Calculated properties

| formula | system | theory | remark | maximum energy along the proposed reaction path, relative to the gas-phase reactant [eV] |
|---|---|---|---|---|
| reaction SiH2I2* → SiH2I* + I* on Si-terminated C54-TiSi2(111) precovered with 3.9 (Cp) per nm² | surface cell area 1.82 nm² | optB88-vdW//rev-vdW-DF2 | the same calculation in rev-vdW-DF2 missed its lab check on clean surfaces' barriers; the layer has a lower arrangement that the search missed; the barrier may be far too high, as the top wasn't joined to the reactant; any barrier to entering the layer is left out; no saddle, as the path falls straight to the products | 0.48 |
| reaction AlCl3* → AlCl2* + Cl* on Al-terminated γ-TiAl(110) precovered with 8.8 CH3 per nm² | surface cell area 1.37 nm² | rev-vdW-DF2 | this method missed its lab check on clean surfaces' barriers; the layer has a lower arrangement that the search missed; the surface itself rearranges; counts from the reactant's rearranged layer; the search may have missed a lower arrangement of the layer; may include a further rebuilding of the surface; the layer is metastable; any barrier to entering the layer is left out; no saddle, and the path may rise further | -0.92 |
| reaction Ru(chd)(CO)3* → Ru(cyclo[CH2CHCHCHCHCH])(CO)3* + H* on Ru(10-15) precovered with 1.2 chd per nm² | 1.69 nm² cell, chd: 1,3-cyclohexadiene | r²SCAN+rVV10//rev-vdW-DF2 | the same calculation in rev-vdW-DF2 missed its lab check on clean surfaces' barriers; no saddle, as the path falls straight to the products | -4.26 |